DFT results

Calculations on Pu3NaRb2O12 in R-3m with DFT-r2SCAN yield an electron DOS effective mass of 3.4 m_e, a N_c at 300 K of 1.6e+20 per cm³, an energy offset of the next same-spin conduction band of 0.21 eV, a separation between E_c↑ and E_c↓ of 0.03 eV, a m_h of 9.5 m_e and a density of states effective mass of holes of 7.8 m_e.

Calculations on trirutile WV2O6 with r2SCAN+U yield an electron DOS effective mass of 2.3 m_e, a N_c at 300 K of 8.7e+19 per cm³, an energy offset of the next same-spin conduction band of 0.04 eV, a m_h of 5.2 m_e, a density of states effective mass of holes of 9.7 m_e and a hole effective density of states (Nv) at 300 K of 7.5e+20 per cm³.

Calculations on OsMnRaO6 in C2 with r2SCAN+U yield an electron DOS effective mass of 7.0 m_e, a N_c at 300 K of 4.7e+20 per cm³, an energy offset of the next same-spin conduction band of 0.22 eV, a m_h of 6.6 m_e, a density of states effective mass of holes of 10 m_e and a hole effective density of states (Nv) at 300 K of 7.9e+20 per cm³.

With DFT-r2SCAN, we obtain for PdInF6 in P-1 an electron DOS effective mass of 4.5 m_e, a N_c at 300 K of 2.4e+20 per cm³, an energy offset of the next same-spin conduction band of 0.51 eV, a m_h of 13 m_e, a density of states effective mass of holes of 10 m_e and a hole effective density of states (Nv) at 300 K of 8e+20 per cm³.

With DFT-r2SCAN, we obtain for Hf2Sc2O7 in C2/m an electron DOS effective mass of 2.9 m_e, a N_c at 300 K of 1.2e+20 per cm³, an energy difference between the first and second conduction bands of 0.36 eV, a m_h of 3.1 m_e, a density of states effective mass of holes of 3.8 m_e and a hole effective density of states (Nv) at 300 K of 1.9e+20 per cm³.

With DFT-r2SCAN, we obtain for ScCs3F6 in P4/mnc an electron DOS effective mass of 0.48 m_e, a N_c at 300 K of 8.4e+18 per cm³, an energy difference between the first and second conduction bands of 0.44 eV, a m_h of 10 m_e, a density of states effective mass of holes of 19 m_e and a hole effective density of states (Nv) at 300 K of 2e+21 per cm³.

Calculations on Dy2CuS2O14Te2 in P-1 with DFT-r2SCAN yield an electron DOS effective mass of 19 m_e, a N_c at 300 K of 2.1e+21 per cm³, an energy offset of the next same-spin conduction band of 2.11 eV, a density of states effective mass of holes of 18 m_e, a hole effective density of states (Nv) at 300 K of 1.9e+21 per cm³ and a VB1–VB2 splitting in the spin channel of the VBM of 0.29 eV.

With r2SCAN+rVV10, we obtain for Cs8H3Br4Cl in R-3m an electron DOS effective mass of 0.62 m_e, a N_c at 300 K of 1.2e+19 per cm³, an energy difference between the first and second conduction bands of 0.19 eV, a m_h of 15 m_e, a density of states effective mass of holes of 13 m_e and a hole effective density of states (Nv) at 300 K of 1.1e+21 per cm³.